DFT results

crystal & space group & system & method & remark & result \\
\hline
RbScTe$_{2}$ & P6$_{3}$/mmc, hexagonal & - & r2SCAN meta-GGA & - & calculated smallest direct gap 1.694 eV \\
CuO$_{2}$Br & R$\bar{3}$m, rhombohedral & - & r2SCAN meta-GGA & - & density of states within about 0.2 eV of the Fermi level 0.491 states/eV per atom; mean Fermi velocity 3.686 10⁵ m/s; spin polarisation near the Fermi level -24.70 %; largest spin moment on one atom 0.667 μB \\
MgAu8Ga2 & C2/m & (001) surface, 12.4 Å film & DFT (PBEsol) & - & work function 4.69 eV \\
SrCu$_{2}$O$_{2}$ & I4$_{1}$/amd, tetragonal & S$_{O}$ center, 1 in 20 & r2SCAN+rVV10 & doubtful: it includes the strain energy of another functional's geometry & substitution energy 1.72 eV \\
Fe$_{2}$CoGe & F$\bar{4}$3m, cubic & - & MACE-MPA-0 (machine-learned potential) & - & energy of formation -0.13 eV/atom \\
YbCr$_{4}$Al$_{8}$ & I4/mmm, tetragonal & Co$_{Cr}$ center, 12.5% Co & r2SCAN meta-GGA & doubtful; 4f moments left out & density of states within about 0.4 eV of the Fermi level 0.495 states/eV per atom; spin polarisation near the Fermi level -2.70 %; net spin moment of the cell 4.049 μB; largest spin moment on one atom 2.751 μB \\
α-Mn$_{2}$O$_{3}$ & Ia$\bar{3}$, cubic & Va$_{O}$[0] center, 40-atom cell & r2SCAN+rVV10 & - & net spin moment of the cell 64 μB; largest spin moment on one atom 3.738 μB \\
K$_{2}$Na$_{2}$ThO$_{4}$ & C2/m, monoclinic & - & MACE-MPA-0 (machine-learned potential) & - & bulk modulus 40 GPa \\
D022 VPt$_{3}$ & - & (100) face, 3.8 Å film & MEAM (force field) & - & surface energy 2.54 J/m2 \\
MoPt2 & Immm & (100) surface, 9.6 Å film & HSE06 hybrid DFT & - & work function 4.62 eV \\
Sn$_{2}$Sb$_{2}$Te$_{5}$ & P$\bar{3}$m1, trigonal & Bi$_{Sb}$ center, 1 in 8 & DFT-LDA & doubtful: it includes the strain energy of another functional's geometry & substitution energy -0.25 eV \\
Au2SnBi & Pmmn & (001) surface, 7.8 Å film & SevenNet-l3i5 (machine-learned potential) & - & surface energy 0.17 J/m2 \\
LaAg$_{3}$Al$_{2}$ & P6/mmm, hexagonal & Au$_{Ag}$ center, 16.7% Au & HSE06 hybrid DFT & - & density of states within about 0.4 eV of the Fermi level 0.422 states/eV per atom \\
BaSr3In4P4 & I4mm & - & DFT (PBEsol) & - & calculated band gap 0.00 eV \\
Sc$_{3}$Ir$_{2}$Sn & P4/mmm, tetragonal & O$_{i}$[0] center, 24-atom cell & r2SCAN meta-GGA & - & density of states within about 0.4 eV of the Fermi level 0.372 states/eV per atom \\
Sc3Mo4 & I4/mmm & (001) surface, 12.6 Å film & DFT (PBEsol) & - & density of states within about 0.2 eV of the Fermi level 0.895 states/eV per atom \\
As$_{2}$SSe$_{2}$ & C2/m, monoclinic & - & r2SCAN+D3(BJ) & - & volume 22.0 Å³/atom \\
Nb3W3Ga2 & R32 & - & r2SCAN meta-GGA & - & volume 16.2 Å³/atom \\
Ta3W & - & (110) film, about 9 Å thick & HISS & - & work function 5.01 eV \\
BaCuCrTe$_{3}$ & P2$_{1}$/m, monoclinic & Va$_{Ba}$[0] center, 24-atom cell & HSE06 hybrid DFT & doubtful: the moment doesn't fit the electron count, so bands are partly filled on this k-mesh & calculated widest gap near the Fermi level 0.298 eV; calculated gap between filled and empty levels 0.000 eV; net spin moment of the cell 11.51 μB; largest spin moment on one atom 3.441 μB \\
Cs$_{2}$RbAlCl$_{6}$ & Fm$\bar{3}$m, cubic & Cl$_{i}$[0] center, 30-atom cell & DD-r2SCANH & - & calculated gap between filled and empty levels 4.364 eV; net spin moment of the cell 1 μB; largest spin moment on one atom 0.656 μB \\
L10 VPt & - & (110) face, 9.4 Å film & BEEF-vdW & - & density of states within about 0.2 eV of the Fermi level 1.187 states/eV per atom \\
Cu$_{8}$In$_{3}$Sn & P3m1, trigonal & In$_{Cu}$[0] center (site 1 of 4), 36-atom cell & HSE06 hybrid DFT & - & density of states within about 0.4 eV of the Fermi level 0.211 states/eV per atom \\
MoNi$_{2}$ & Cmcm, orthorhombic & (001) face, 4.2 Å film & DFT (PBEsol) & - & work function 4.91 eV \\